r2SCAN+rVV10 run on polar orthorhombic (Pca21) ZrO2 with Nd on 6.25% of the cation sites and compensating vacancies on 1.56% of the O sites, polar-phase (111) in-plane lattice, ε∥ = +2%, this phase in its lowest-energy epitaxial orientation, single quasirandom Zr30Nd2O63 supercell finished: effective number of nearest neighbors of Nd = 6.6, average bond length of Nd = 2.368 Å, effective number of nearest neighbors of Zr = 6.5, average bond length of Zr = 2.150 Å, effective number of nearest neighbors of O = 3.3, average bond length of O = 2.158 Å